We ran r2SCAN on rhombohedral Al7PAs6 in R3m, No. 160 ((0001) plane strained biaxially by +2%, remaining dimensions unchanged) and found that its avg. NN distance r_NN is 2.460 Å, its smallest first-neighbour distance of aluminum is 2.386 Å and its maximum first-shell bond length around aluminum is 2.488 Å.
When monoclinic V2MgP2O10 in C2/m, No. 12 (+1% strain applied along the [010] axis) is calculated with r2SCAN, the calculated electronic band gap is 1.4 eV.
When ZnTe in P6422 (-3% biaxial strain in the (10-10) plane, other dimensions held) is calculated with GW (G0W0@HSE06), the calculated minimum direct band gap is 1.721 eV. In the lab, unstrained ZnTe (sphalerite, F-43m) shows a band gap of 2.2 eV.
We ran rev-vdW-DF2 on monoclinic GeC2O4 in C2/c, No. 15 and found that its atomic volume is 13 Å3/atom.
When HfMoS2Te2 in P3m1 is calculated with r2SCAN+D3(BJ), the atomic volume is 24 Å3/atom.
We ran PBEsol on tetragonal Sn4GeTe5 in I4/mmm, No. 139 (remark: doubtful: the gap is so narrow that the bands may be crossed or inverted) and found that its calculated minimum direct band gap is 0.081 eV.
When rhombohedral MoAl6O12 in R-3, No. 148 is calculated with r2SCAN, the ΔE_f is -3.0 eV per atom.
We ran r2SCAN+D3(BJ) on triclinic C6H16B2Cl4N2 in P-1, No. 2 and found that its atomic volume is 10 Å3/atom.
When rhombohedral Hg2CdMgS4 in R3m, No. 160 is calculated with PET-MAD-S 1.6+D3(BJ) (machine-learned potential), the atomic volume is 25 Å3/atom.
When trigonal ScSb5Te9 in P3m1, No. 156 is calculated with r2SCAN+D3(BJ), the bulk modulus B is 31 GPa.
We ran HSE06+D3 on orthorhombic N in Immm, No. 71 (pressurized to 3 GPa) (remark: doubtful) and found that its hole conductivity effective mass (directional harmonic mean) is 3.522 m_e.
When trigonal HgAg3KC6N6 in P312, No. 149 is calculated with evGW0@r2SCAN, the calculated electronic band gap is 5.1 eV.
We ran LDA on Ge2SiC in R-3m and found that its DOS within ~0.2 eV of E_F is 0.198 states/eV per atom.
We ran PBEsol on monoclinic InGaY4N6 in C2/m, No. 12 and found that its electron effective mass m* is 0.36 m_e.
When tetragonal CSe2 in P4_2/mnm, No. 136 (3 GPa, relaxed from the P41212 structure) is calculated with GAM, the calculated electronic band gap is 1.3 eV.
We ran vdW-DF2 on monoclinic HfSn2F8 in C2/m, No. 12 (remark: doubtful: it includes the strain energy of another functional's geometry) and found that its ΔE_f is -3.3 eV per atom.